Relaxed structures from a DFT study of interstitial O near the interface of HfO2/SiO2 on Si0.5Ge0.5(001) strained to Si

They can include metastable forms and reference structures, such as a clean host or a free molecule. Learned potentials proposed many of the starting structures, and made any amorphous part.

A periodic cell (Ge40H4Hf33O131Si82, charge -2), relaxed in r2SCAN:
290
Lattice="10.8885 0 0 0 10.8885 0 1.0953 -0.3708 38.3968" pbc="T T T"
O 8.276 8.155 0.009
Si 9.433 9.294 0.135
Si 4.007 3.883 0.164
Si 3.994 9.46 0.215
Si 1.572 1.763 0.277
Si 7.185 6.996 0.342
Si 1.94 7.077 0.252
Si 7.456 1.833 0.434
Si 9.084 3.642 0.428
Si 0.168 8.133 1.436
Si 2.801 0.115 1.491
Si 5.613 2.774 1.538
Ge 5.565 8.253 1.514
Si 8.45 0.07 1.565
Si 3.001 5.516 1.575
Ge 10.93 2.827 1.666
Si 8.278 5.441 1.671
Si 4.216 1.411 2.906
Si 9.723 6.822 2.933
Ge 1.499 9.55 2.883
Ge 6.975 9.637 2.926
Ge 1.518 4.23 2.969
Ge 4.284 6.874 3.027
Ge 9.716 1.352 3.104
Ge 6.891 4.124 3.056
Si 5.546 0.058 4.335
Si 2.875 2.778 4.295
Si 8.339 8.209 4.277
Si 2.882 8.257 4.35
Si 8.316 2.769 4.411
Si 0.138 5.526 4.399
Ge 0.215 -0.015 4.453
Ge 5.597 5.517 4.494
Ge 6.932 1.398 5.752
Ge 1.571 1.455 5.796
Ge 4.145 4.123 5.791
Si 9.682 4.138 5.774
Ge 1.527 6.888 5.755
Ge 7.019 6.931 5.809
Ge 9.621 9.537 5.78
Si 4.227 9.593 5.765
Si 2.907 0.064 7.178
Si 8.301 0.062 7.163
Ge 5.568 2.773 7.183
Si 11.009 2.773 7.179
Si 2.857 5.54 7.185
Si 8.362 5.515 7.161
Si 5.564 8.245 7.186
Ge 11.021 8.203 7.207
Ge 6.973 4.184 8.544
Ge 4.21 1.419 8.63
Si 9.648 1.399 8.556
Ge 1.499 4.165 8.561
Si 4.219 6.862 8.576
Ge 9.638 6.858 8.648
Ge 1.511 9.616 8.581
Ge 6.962 9.595 8.581
Si 8.296 2.771 9.918
Si 10.95 0.018 9.966
Ge 5.612 0.069 10.042
Si 2.879 2.855 9.98
Si 5.591 5.514 9.95
Si 2.867 8.223 9.957
Si 8.308 8.269 10.035
Ge 11.018 5.484 10.054
Ge 1.466 1.434 11.237
Ge 7.004 1.477 11.432
Ge 9.59 4.084 11.401
Si 4.28 4.179 11.372
Ge 1.486 6.932 11.43
Ge 6.919 6.883 11.386
Ge 4.231 9.529 11.401
Si 9.599 9.631 11.471
Si 2.85 0.122 12.61
Si 2.97 5.59 12.711
Ge 10.947 2.636 12.767
Si 5.563 2.788 12.813
Si 8.261 5.501 12.775
Si 8.248 0.083 12.896
Si 10.928 8.24 12.867
Ge 5.65 8.269 12.928
Ge 1.659 4.068 13.87
Ge 1.49 9.717 14.031
Si 4.228 1.304 14.106
Ge 6.88 4.197 14.232
Si 9.65 6.729 14.237
Ge 4.082 6.948 14.33
Ge 9.482 1.517 14.389
Ge 7.165 9.473 14.45
Si 2.647 2.508 15.315
Si 11.119 5.209 15.27
Si 5.102 10.419 15.389
Si 11.276 0.328 15.487
Si 3.195 8.894 15.457
Si 5.697 5.814 15.589
Si 8.652 3.589 15.761
O 1.512 1.47 15.87
O 10.282 3.924 15.905
O 6.724 7.048 15.982
Si 8.309 6.697 16.182
H 0.948 5.955 16.344
O 8.266 5.104 16.581
O 3.139 3.268 16.689
H 5.243 0.038 16.793
O 8.17 2.506 16.911
O 11.16 10.389 16.934
O 2.438 8.758 16.958
O 5.225 5.256 17.062
O 8.828 7.595 17.461
Si 1.239 9.435 17.821
Si 2.729 3.278 18.242
Si 7.963 2.769 18.467
O 1.209 3.812 18.476
Si 5.382 4.64 18.518
O 10.398 5.833 18.52
O 11.182 8.317 18.524
Si 9.902 7.356 18.63
O 6.551 3.539 18.671
O 2.855 1.788 18.854
O 9.368 3.425 19.023
O 3.897 4.147 18.983
Si 10.708 4.368 19.094
O 1.938 10.224 19.07
O 7.659 1.402 19.271
O 5.899 5.686 19.676
Si 2.164 0.732 19.834
O 9.144 7.607 20.085
O 0.704 1.352 20.257
O 6.835 10.008 20.334
Si 7.691 0.494 20.578
O 10.942 4.601 20.685
O 9.283 0.208 20.831
Si 6.434 5.187 21.127
O 3.034 0.546 21.194
Si 10.535 1.024 21.403
O 7.902 4.566 21.41
Hf 6.098 8.743 21.62
Si 9.29 7.93 21.652
O 5.359 4.13 21.782
O 6.437 6.623 21.909
O 7.194 1.17 21.965
O 3.317 5.729 22.018
O 10.399 8.952 22.042
Hf 9.782 4.418 22.174
O 10.104 2.367 22.29
O 4.241 8.199 22.265
O 7.921 8.495 22.438
O 2.906 3.117 22.497
Si 3.955 4.33 22.523
O 9.444 6.537 22.534
O 1.631 7.688 22.492
O 11.241 0.28 22.669
Si 3.088 7.158 22.719
O 5.527 10.207 22.899
Hf 3.189 1.016 23.09
O 11.343 4.773 23.519
Hf 0.794 9.225 23.49
O 2.697 9.933 23.633
Hf 7.634 6.575 23.698
Hf 6.658 0.815 23.837
O 4.963 1.896 23.886
O 1.677 1.806 24.115
O 3.909 4.547 24.192
O 6.522 4.946 24.185
Hf 10.517 1.521 24.295
O 8.913 4.818 24.336
O 8.482 1.94 24.366
O 3.407 7.162 24.397
O 5.945 7.559 24.433
Hf 1.912 3.812 24.529
Hf 4.532 9.152 24.451
O 11.533 7.81 25.011
Hf 10.485 6.018 25.062
O 8.781 7.426 25.146
O 10.704 10.577 25.069
O 6.287 10.122 25.224
Hf 5.093 5.875 25.339
O 3.779 0.314 25.42
Hf 7.566 3.562 25.37
O 11.059 3.038 25.614
O 1.432 5.46 25.818
O 6.63 1.64 25.871
Hf 4.591 2.162 26.03
O 2.779 2.996 26.264
O 5.644 3.973 26.306
Hf 2.219 7.295 26.354
O 3.774 8.748 26.363
O 6.754 6.243 26.681
O 3.814 5.993 26.86
O 8.661 9.748 26.861
O 9.85 5.977 26.95
Hf 6.883 -0.256 27.081
Hf 8.353 7.561 27.125
Hf 10.581 10.394 27.126
O 1.511 0.749 27.193
O 1.341 9.099 27.212
Hf 3.084 10.452 27.237
O 8.052 3.732 27.263
O 9.976 1.423 27.38
Hf 0.998 2.689 27.502
O 4.745 0.893 27.698
O 6.536 8.813 27.892
Hf 6.563 4.893 28.243
O 2.005 6.889 28.417
O 10.031 7.931 28.357
O 7.316 1.116 28.529
O 10.445 3.889 28.542
Hf 8.933 2.471 28.719
O 2.284 3.781 28.668
O 4.947 3.68 28.837
Hf 3.44 5.451 28.844
O 8.083 6.149 28.895
Hf 10.015 5.832 29.082
O 5.279 6.385 29.194
O 2.828 9.702 29.21
O 10.672 10.315 29.212
Hf 0.889 8.492 29.317
Hf 5.642 1.865 29.538
O 0.971 1.847 29.684
O 7.348 3.441 29.744
Hf 5.803 8.326 29.719
O 5.458 10.486 30.01
O 3.769 1.497 30.23
O 11.12 6.917 30.448
Hf 2.398 2.957 30.54
O 9.329 1.863 30.616
O 2.942 5.105 30.726
O 7.423 8.2 30.689
Hf 10.943 0.471 30.923
Hf 3.651 10.358 30.861
O 9.577 4.654 31.059
O 4.444 8.464 31.223
O 0.96 9.345 31.226
O 5.884 2.497 31.574
Hf 7.968 3.23 31.732
O 1.986 0.842 31.932
O 1.087 3.671 31.986
Si 10.609 4.489 32.282
Si 7.747 8.385 32.261
O 3.53 3.365 32.406
O 7.103 4.917 32.391
O 9.206 7.815 32.519
Hf 11.2 7.854 32.479
O 9.916 0.076 32.611
O 2.424 7.201 32.591
O 7.502 9.93 32.642
Si 4.865 2.591 32.848
Hf 2.543 5.171 32.799
O 7.834 1.682 32.945
O 11.267 5.797 32.953
O 3.247 9.826 33.033
O 6.531 7.574 33.069
O 4.297 1.103 33.211
Si 8.441 0.229 33.254
Si 2.782 0.464 33.326
O 4.752 5.931 33.264
Hf 4.087 7.939 33.291
O 9.774 3.573 33.37
Si 6.402 5.922 33.411
O 5.466 3.321 34.174
O 11.21 8.728 34.252
O 1.944 0.77 34.631
O 2.467 5.197 34.754
O 7.208 5.828 34.822
O 8.279 0.06 34.874
Si 9.994 3.43 35.041
O 3.441 7.609 35.138
O 11.52 2.874 35.363
O 9.274 7.469 35.544
O 3.497 2.542 35.624
O 8.786 2.512 35.553
O 9.662 4.919 35.554
Si 5.123 2.803 35.707
Si 10.768 8.148 35.69
O 6.199 1.564 35.822
Si 1.969 1.953 35.758
Si 8.51 6.058 35.785
Si 2.458 6.453 35.775
Si 7.812 1.242 35.879
O 11.835 6.981 36.026
O 5.453 3.808 36.942
O 10.826 9.228 36.924
O 1.872 1.259 37.209
O 2.866 5.891 37.236
O 7.899 5.97 37.278
O 8.143 0.794 37.375
H 5.682 9.638 37.36
H 10.64 3.669 37.477
O 3.967 7.971 38.179
O 3.909 2.407 38.367

A periodic cell (Ge40H4Hf33O131Si82, charge -2), relaxed in r2SCAN:
290
Lattice="10.8885 0 0 0 10.8885 0 1.0953 -0.3708 38.3968" pbc="T T T"
O 8.292 8.137 0.012
Si 9.443 9.283 0.132
Si 4.017 3.874 0.159
Si 1.953 7.067 0.246
Si 4.012 9.447 0.208
Si 1.583 1.752 0.272
Si 7.196 6.982 0.34
Si 7.468 1.821 0.429
Si 9.098 3.629 0.423
Si 0.183 8.124 1.428
Si 2.817 0.102 1.482
Si 5.627 2.766 1.532
Ge 5.58 8.242 1.511
Si 8.461 0.057 1.558
Si 3.012 5.504 1.571
Ge 0.055 2.814 1.663
Si 8.292 5.426 1.666
Si 4.231 1.399 2.895
Si 9.74 6.811 2.921
Ge 1.519 9.535 2.874
Ge 6.992 9.623 2.923
Ge 1.53 4.218 2.965
Ge 4.301 6.858 3.019
Ge 9.732 1.333 3.095
Ge 6.909 4.109 3.051
Si 5.562 0.047 4.326
Si 2.893 2.765 4.286
Si 2.9 8.241 4.34
Si 8.36 8.195 4.27
Ge 0.235 -0.031 4.442
Si 8.335 2.748 4.4
Si 0.149 5.516 4.391
Ge 5.615 5.504 4.487
Ge 6.949 1.382 5.746
Ge 1.545 6.872 5.745
Ge 1.59 1.439 5.784
Ge 4.163 4.109 5.783
Si 9.697 4.12 5.76
Ge 7.044 6.912 5.799
Ge 9.644 9.522 5.771
Si 4.247 9.577 5.751
Si 2.927 0.047 7.163
Si 8.325 0.048 7.153
Ge 5.588 2.76 7.175
Si 11.036 2.768 7.161
Si 2.875 5.525 7.175
Si 8.369 5.478 7.153
Si 5.591 8.231 7.165
Ge 11.042 8.187 7.198
Si 9.665 1.409 8.53
Ge 4.232 1.4 8.615
Ge 1.534 4.14 8.559
Ge 6.969 4.17 8.561
Si 4.247 6.85 8.551
Ge 9.67 6.808 8.616
Ge 1.535 9.602 8.569
Ge 6.992 9.571 8.568
Si 10.974 0.037 9.922
Si 8.319 2.766 9.919
Si 2.916 8.213 9.93
Ge 5.645 0.06 10.022
Si 2.92 2.833 9.984
Si 5.563 5.493 9.966
Ge 11.054 5.46 10.046
Si 8.323 8.195 9.99
Ge 1.492 1.424 11.23
Si 9.638 9.582 11.349
Ge 7.012 1.479 11.431
Ge 9.61 4.08 11.404
Si 4.268 4.162 11.43
Ge 6.926 6.84 11.378
Ge 1.574 6.893 11.388
Ge 4.268 9.529 11.382
Si 2.903 0.131 12.598
Si 11.033 8.266 12.72
Si 8.21 -0.082 12.767
Ge 11.029 2.683 12.758
Si 2.898 5.506 12.804
Si 8.302 5.515 12.796
Si 5.616 2.818 12.866
Ge 5.659 8.239 12.908
Ge 1.616 9.63 13.99
Ge 9.664 1.154 14.124
Si 4.196 1.377 14.11
Ge 1.403 4.241 14.106
Si 9.716 6.887 14.077
Ge 7.02 4.16 14.335
Ge 4.168 6.876 14.315
Ge 7.099 9.495 14.465
Si 2.564 2.584 15.297
Si 8.701 2.798 15.443
Si 5.049 10.467 15.39
Si 0.518 0.204 15.455
Si 3.27 8.811 15.466
Si 10.467 5.213 15.562
Si 5.82 5.831 15.629
O 1.514 1.44 15.844
O 10.094 3.589 15.781
O 6.831 7.05 16.062
Si 8.465 7.135 16.052
O 8.936 5.592 16.34
H 0.571 5.751 16.52
O 3.114 3.267 16.692
H 5.246 0.044 16.799
O 8.136 2.142 16.839
O 11.225 10.314 16.907
O 2.494 8.704 16.959
O 5.176 5.379 17.065
O 8.95 7.944 17.415
Si 1.319 9.409 17.836
Si 2.68 3.343 18.235
Si 7.942 2.713 18.326
O 6.55 3.537 18.329
O 1.169 3.936 18.425
Si 5.378 4.634 18.458
Si 9.896 7.503 18.647
O 11.278 8.333 18.613
O 10.273 5.943 18.667
O 9.32 3.477 18.772
O 2.777 1.875 18.893
O 3.896 4.173 18.954
Si 10.631 4.424 19.043
O 2.031 10.265 19.026
O 7.61 1.505 19.342
O 5.969 5.58 19.653
Si 2.149 0.759 19.842
O 9.074 7.795 20.06
O 0.654 1.296 20.249
O 6.774 10.064 20.348
Si 7.647 0.537 20.608
O 10.844 4.472 20.647
O 9.233 0.214 20.846
Si 6.433 5.159 21.142
O 3.014 0.577 21.204
Si 10.502 1.008 21.42
O 7.881 4.503 21.425
Si 9.239 7.974 21.646
Hf 6.069 8.767 21.626
O 5.332 4.128 21.791
O 6.438 6.621 21.877
O 7.167 1.199 22.002
O 3.298 5.735 22.022
O 10.365 8.952 22.09
Hf 9.756 4.407 22.194
O 10.083 2.353 22.312
O 4.222 8.201 22.253
O 2.882 3.127 22.515
Si 3.933 4.338 22.535
O 9.377 6.537 22.456
O 1.611 7.695 22.498
O 7.88 8.526 22.459
O 11.217 0.273 22.683
Si 3.069 7.166 22.722
O 5.492 10.225 22.912
Hf 3.182 1.019 23.11
O 11.331 4.791 23.516
Hf 0.778 9.225 23.512
O 2.682 9.937 23.639
Hf 7.618 6.591 23.694
Hf 6.639 0.819 23.866
O 4.95 1.912 23.905
O 1.659 1.802 24.125
O 3.891 4.56 24.201
O 6.508 4.958 24.179
Hf 10.5 1.518 24.31
O 8.899 4.831 24.335
O 8.467 1.948 24.386
O 3.392 7.173 24.4
O 5.928 7.565 24.423
Hf 1.894 3.812 24.53
Hf 4.511 9.163 24.466
O 11.52 7.804 25.026
Hf 10.475 6.013 25.082
O 8.777 7.427 25.141
O 10.694 10.573 25.083
O 6.273 10.116 25.238
Hf 5.081 5.884 25.34
O 3.771 0.313 25.425
Hf 7.548 3.57 25.371
O 11.041 3.05 25.615
O 1.422 5.458 25.829
O 6.614 1.643 25.889
Hf 4.573 2.17 26.041
O 2.759 3.003 26.27
O 5.632 3.983 26.305
Hf 2.207 7.295 26.365
O 3.763 8.747 26.376
O 6.746 6.246 26.677
O 3.805 5.997 26.865
O 8.647 9.752 26.868
O 9.835 5.975 26.961
Hf 6.858 -0.259 27.095
Hf 8.341 7.568 27.126
Hf 10.566 10.395 27.137
O 1.5 0.753 27.201
O 1.329 9.101 27.22
Hf 3.074 10.454 27.246
O 8.041 3.735 27.263
O 9.968 1.427 27.382
Hf 0.985 2.693 27.503
O 4.739 0.894 27.707
O 6.541 8.795 27.899
Hf 6.552 4.897 28.242
O 1.994 6.888 28.426
O 10.02 7.933 28.36
O 7.312 1.113 28.538
O 10.433 3.891 28.549
Hf 8.921 2.472 28.72
O 2.273 3.78 28.674
O 4.934 3.684 28.837
Hf 3.43 5.449 28.847
O 8.067 6.153 28.898
Hf 9.999 5.834 29.088
O 5.269 6.382 29.197
O 2.81 9.702 29.219
O 10.659 10.316 29.221
Hf 0.878 8.492 29.322
Hf 5.633 1.868 29.531
O 0.962 1.847 29.691
O 7.336 3.445 29.744
Hf 5.803 8.318 29.722
O 5.453 10.474 30.003
O 3.765 1.493 30.235
Hf 2.392 2.952 30.542
O 11.106 6.917 30.455
O 9.318 1.865 30.619
O 2.938 5.102 30.731
O 7.42 8.192 30.699
Hf 10.935 0.472 30.928
Hf 3.65 10.352 30.861
O 9.567 4.653 31.065
O 4.44 8.457 31.226
O 0.946 9.343 31.232
O 5.877 2.497 31.573
Hf 7.958 3.227 31.73
O 1.981 0.839 31.936
O 1.08 3.669 31.986
Si 10.602 4.485 32.284
Si 7.741 8.384 32.269
O 3.522 3.36 32.412
O 7.1 4.917 32.394
O 9.198 7.817 32.535
Hf 11.192 7.849 32.479
O 9.907 0.078 32.617
O 2.417 7.197 32.593
O 7.492 9.93 32.644
Si 4.86 2.587 32.847
Hf 2.535 5.167 32.798
O 7.824 1.683 32.951
O 11.259 5.792 32.957
O 3.245 9.822 33.034
O 6.524 7.573 33.08
O 4.295 1.099 33.213
Si 8.432 0.229 33.255
Si 2.78 0.459 33.325
O 4.749 5.926 33.268
Hf 4.082 7.934 33.289
O 9.772 3.566 33.373
Si 6.398 5.92 33.414
O 5.464 3.316 34.174
O 11.213 8.722 34.256
O 1.945 0.764 34.633
O 2.463 5.189 34.755
O 7.207 5.823 34.824
O 8.273 0.055 34.875
Si 9.993 3.423 35.041
O 3.438 7.604 35.141
O 11.52 2.867 35.366
O 9.276 7.462 35.549
O 3.496 2.539 35.628
O 8.787 2.506 35.561
O 9.664 4.911 35.558
Si 5.123 2.799 35.705
Si 10.77 8.14 35.69
O 6.198 1.56 35.827
Si 1.97 1.947 35.757
Si 8.511 6.051 35.784
Si 2.458 6.446 35.773
Si 7.811 1.236 35.879
O 11.836 6.974 36.035
O 5.457 3.804 36.939
O 10.83 9.223 36.924
O 1.877 1.252 37.209
O 2.872 5.881 37.234
O 7.902 5.961 37.279
O 8.145 0.782 37.375
H 5.703 9.622 37.354
H 10.658 3.659 37.476
O 3.986 7.957 38.177
O 3.923 2.394 38.367

A periodic cell (Ge40H4Hf33O131Si82, charge -1, net moment 1 μB), relaxed in r2SCAN:
290
Lattice="10.8885 0 0 0 10.8885 0 1.0953 -0.3708 38.3968" pbc="T T T"
O 8.311 8.123 0.031
Si 9.461 9.27 0.14
Si 4.034 3.859 0.164
Si 1.971 7.051 0.249
Si 4.035 9.432 0.222
Si 1.598 1.738 0.274
Si 7.213 6.968 0.346
Si 7.486 1.803 0.431
Si 9.119 3.612 0.432
Si 0.203 8.107 1.436
Si 2.835 0.088 1.489
Si 5.646 2.746 1.537
Ge 5.602 8.225 1.527
Si 8.479 0.041 1.571
Si 3.029 5.487 1.58
Ge 0.074 2.797 1.675
Si 8.312 5.41 1.671
Si 4.253 1.38 2.905
Si 9.761 6.79 2.932
Ge 1.541 9.517 2.88
Ge 7.016 9.601 2.941
Ge 1.552 4.197 2.979
Ge 4.322 6.84 3.029
Ge 9.754 1.318 3.108
Ge 6.932 4.087 3.054
Si 5.584 0.027 4.339
Si 2.917 2.744 4.301
Si 2.922 8.225 4.349
Si 8.385 8.169 4.29
Si 8.357 2.736 4.412
Si 0.17 5.495 4.406
Ge 0.26 10.839 4.449
Ge 5.643 5.48 4.489
Ge 1.617 1.411 5.8
Ge 6.975 1.365 5.753
Ge 4.193 4.092 5.791
Si 9.72 4.101 5.783
Ge 1.569 6.855 5.755
Ge 7.073 6.871 5.816
Ge 9.674 9.504 5.784
Si 4.271 9.554 5.766
Si 2.955 0.022 7.188
Si 8.35 0.029 7.16
Ge 5.617 2.743 7.183
Si 11.058 2.738 7.175
Si 2.905 5.509 7.181
Si 8.405 5.457 7.198
Si 5.613 8.192 7.169
Ge 11.073 8.172 7.212
Ge 1.559 4.123 8.55
Ge 4.267 1.386 8.628
Si 9.694 1.373 8.552
Ge 6.997 4.128 8.595
Si 4.27 6.828 8.574
Ge 7.02 9.532 8.552
Ge 1.568 9.571 8.6
Ge 9.712 6.811 8.654
Ge 5.675 0.004 10.003
Si 10.999 -0.001 9.953
Si 8.35 2.716 9.955
Si 2.939 2.824 9.976
Si 5.596 5.474 9.985
Si 2.942 8.182 9.975
Si 8.354 8.212 10.016
Ge 11.116 5.45 10.057
Ge 1.535 1.397 11.223
Ge 7.048 1.365 11.44
Si 4.298 4.125 11.427
Ge 9.633 4.096 11.387
Ge 6.974 6.829 11.379
Ge 4.29 9.527 11.407
Si 9.696 9.543 11.424
Ge 1.616 6.869 11.458
Si 2.907 0.113 12.631
Ge 11.043 2.675 12.701
Si 5.621 2.715 12.792
Si 8.347 5.524 12.796
Si 11.012 8.165 12.814
Si 8.34 -0.051 12.882
Si 3.006 5.51 12.859
Ge 5.676 8.201 12.904
Ge 1.507 4.136 14.034
Ge 1.561 9.641 13.997
Si 4.22 1.364 14.125
Ge 6.984 4.11 14.143
Ge 9.716 1.323 14.235
Si 9.57 6.95 14.24
Ge 4.237 6.917 14.404
Ge 7.025 9.552 14.459
Si 10.815 5.303 15.32
Si 2.622 2.564 15.353
Si 0.526 0.237 15.499
Si 8.651 3.038 15.457
Si 3.22 8.857 15.482
Si 5.026 10.483 15.465
O 7.342 6.153 15.838
O 1.566 1.432 15.907
O 9.787 4.133 15.931
Si 7.881 7.785 15.989
Si 5.763 6.538 16.171
H 0.71 5.892 16.432
O 3.105 3.321 16.724
O 6.248 8.015 16.702
O 8.11 2.274 16.804
H 5.261 0.08 16.855
O 11.185 10.325 16.92
O 2.456 8.716 16.972
O 5.047 5.615 17.279
O 8.82 7.993 17.341
Si 1.255 9.384 17.848
Si 7.837 2.757 18.315
Si 2.607 3.346 18.259
O 6.452 3.601 18.261
O 1.079 3.934 18.386
O 10.072 5.893 18.364
Si 5.286 4.678 18.549
Si 9.773 7.475 18.528
O 11.186 8.263 18.52
O 9.223 3.466 18.823
O 2.688 1.851 18.855
O 3.812 4.161 19.016
Si 10.523 4.46 18.964
O 1.932 10.229 19.064
O 7.461 1.523 19.28
O 5.926 5.559 19.747
Si 2.079 0.748 19.843
O 9.032 7.703 19.997
O 0.597 1.311 20.239
O 6.713 10.086 20.327
O 10.757 4.678 20.55
Si 7.556 0.579 20.572
O 9.151 0.291 20.785
O 2.955 0.594 21.197
Si 6.416 5.158 21.225
Si 10.424 1.047 21.398
O 7.868 4.515 21.475
Si 9.234 7.976 21.576
Hf 6.05 8.787 21.622
O 5.327 4.11 21.852
O 6.417 6.639 21.916
O 10.395 8.951 21.938
O 7.089 1.244 21.967
O 3.308 5.749 22.017
Hf 9.77 4.466 22.167
O 4.203 8.224 22.25
O 10.071 2.417 22.272
O 7.89 8.557 22.401
O 2.858 3.146 22.525
O 9.372 6.576 22.453
O 1.598 7.693 22.485
Si 3.915 4.35 22.56
O 11.086 0.279 22.672
Si 3.059 7.177 22.716
O 5.463 10.251 22.901
Hf 3.16 1.031 23.107
O 11.33 4.82 23.498
Hf 0.734 9.229 23.458
O 2.628 9.953 23.616
Hf 7.62 6.629 23.698
Hf 6.61 0.851 23.849
O 4.919 1.937 23.909
O 1.62 1.802 24.09
O 3.865 4.583 24.217
O 6.505 4.996 24.18
Hf 10.465 1.529 24.299
O 8.439 1.968 24.349
O 8.895 4.862 24.321
O 3.382 7.194 24.392
O 5.92 7.604 24.425
Hf 1.869 3.818 24.526
Hf 4.487 9.182 24.452
O 11.507 7.824 24.995
Hf 10.465 6.034 25.079
O 8.773 7.46 25.145
O 10.668 10.586 25.07
O 6.252 10.149 25.222
Hf 5.074 5.913 25.338
O 3.745 0.327 25.401
Hf 7.539 3.597 25.359
O 11.026 3.064 25.604
O 1.41 5.474 25.821
O 6.604 1.668 25.874
Hf 4.568 2.188 26.043
O 2.744 3 26.252
O 5.62 4 26.289
Hf 2.193 7.313 26.349
O 3.748 8.767 26.362
O 6.737 6.262 26.676
O 3.792 6.019 26.857
O 8.632 9.766 26.865
O 9.825 5.992 26.957
Hf 6.849 -0.245 27.083
Hf 8.33 7.582 27.131
Hf 10.554 10.409 27.124
O 1.483 0.764 27.187
O 1.313 9.111 27.207
Hf 3.054 10.467 27.235
O 8.03 3.748 27.252
O 9.953 1.441 27.37
Hf 0.971 2.704 27.5
O 4.721 0.891 27.688
O 6.518 8.818 27.89
Hf 6.542 4.906 28.239
O 1.979 6.901 28.413
O 10.003 7.945 28.363
O 7.294 1.128 28.523
O 10.421 3.903 28.541
Hf 8.908 2.484 28.714
O 2.267 3.791 28.66
O 4.931 3.674 28.815
Hf 3.413 5.467 28.836
O 8.057 6.163 28.897
Hf 9.989 5.845 29.089
O 5.257 6.387 29.189
O 2.804 9.714 29.203
O 10.654 10.329 29.211
Hf 0.867 8.504 29.315
Hf 5.626 1.874 29.539
O 0.957 1.86 29.681
O 7.331 3.457 29.742
Hf 5.793 8.328 29.72
O 5.441 10.485 30
O 3.756 1.501 30.229
O 11.102 6.928 30.45
Hf 2.388 2.965 30.535
O 9.311 1.872 30.609
O 2.933 5.109 30.721
O 7.412 8.202 30.694
Hf 10.931 0.482 30.92
Hf 3.635 10.359 30.855
O 9.567 4.659 31.067
O 4.431 8.465 31.219
O 0.95 9.353 31.223
O 5.878 2.498 31.572
Hf 7.959 3.235 31.73
O 1.976 0.848 31.933
O 1.082 3.679 31.984
Si 10.604 4.494 32.286
Si 7.739 8.394 32.264
O 3.528 3.372 32.404
O 7.1 4.921 32.399
O 9.199 7.83 32.528
Hf 11.193 7.86 32.477
O 9.908 0.083 32.608
O 2.419 7.204 32.592
O 7.49 9.941 32.638
Si 4.859 2.593 32.847
Hf 2.539 5.176 32.795
O 7.83 1.692 32.953
O 11.26 5.803 32.955
O 3.24 9.829 33.029
O 6.526 7.581 33.078
O 4.29 1.107 33.212
Si 8.434 0.235 33.251
Si 2.776 0.467 33.322
O 4.75 5.935 33.269
Hf 4.082 7.943 33.289
O 9.78 3.572 33.377
Si 6.4 5.928 33.417
O 5.466 3.315 34.177
O 11.218 8.719 34.261
O 1.947 0.768 34.636
O 2.466 5.191 34.753
O 7.211 5.832 34.828
O 8.283 0.056 34.872
Si 10.002 3.424 35.044
O 3.443 7.607 35.143
O 11.528 2.871 35.377
O 3.506 2.536 35.64
O 8.8 2.503 35.569
O 9.668 4.91 35.567
O 9.283 7.462 35.56
Si 5.133 2.794 35.707
Si 10.779 8.137 35.695
O 6.211 1.559 35.833
Si 1.977 1.948 35.762
Si 8.516 6.051 35.787
Si 2.466 6.446 35.774
Si 7.824 1.234 35.88
O 11.846 6.973 36.046
O 5.467 3.795 36.949
O 10.841 9.216 36.936
O 1.887 1.249 37.216
O 2.887 5.877 37.234
O 7.91 5.957 37.286
O 8.161 0.772 37.377
H 5.732 9.606 37.371
H 10.686 3.644 37.489
O 4.011 7.941 38.195
O 3.941 2.378 38.384
